{"formula": "Mn4Fe3Al", "sg": "Immm", "xc": "DFT (r2SCAN)", "total magnetic moment per atom [μ_B/atom]": 0.00}
{"formula": "La3Ge2Si2", "sg": "Immm", "xc": "DFT (r2SCAN)", "total magnetic moment per atom [μ_B/atom]": 0.00}
{"formula": "delafossite copper gallium oxide", "xc": "r2SCAN+rVV10", "total magnetic moment per atom [μ_B/atom]": 0.00}
{"formula": "CaNi", "sg": "R-3m", "xc": "DFT (r2SCAN)", "remark": "the magnetic order is undecided", "total magnetic moment per atom [μ_B/atom]": 0.06}
{"formula": "Fe11Si5", "sg": "I4/mmm", "xc": "DFT (r2SCAN)", "remark": "the magnetic order is undecided", "total magnetic moment per atom [μ_B/atom]": 0.99}
{"formula": "V12Ga3Ge", "sg": "Pmmm", "xc": "DFT (r2SCAN)", "total magnetic moment per atom [μ_B/atom]": 0.34}
{"formula": "Ra4Ge2O", "sg": "P21/m", "xc": "DFT (r2SCAN)", "total magnetic moment per atom [μ_B/atom]": 0.00}
{"formula": "Sr4Mn3O10", "sg": "Cmce", "xc": "r2SCAN+U", "total magnetic moment per atom [μ_B/atom]": 0.00}
{"formula": "B8 beryllium selenide", "xc": "HSEsol", "total magnetic moment per atom [μ_B/atom]": 0.00}
{"formula": "RaCu2GeS4", "sg": "P3_121", "xc": "hybrid DFT (HSE06)", "total magnetic moment per atom [μ_B/atom]": 0.00}
{"formula": "Mn2Fe5Al", "sg": "R-3m", "xc": "DFT (r2SCAN)", "total magnetic moment per atom [μ_B/atom]": 2.44}
{"formula": "Cs2TeO4", "sg": "Pnma", "xc": "r2SCAN+rVV10", "total magnetic moment per atom [μ_B/atom]": 0.00}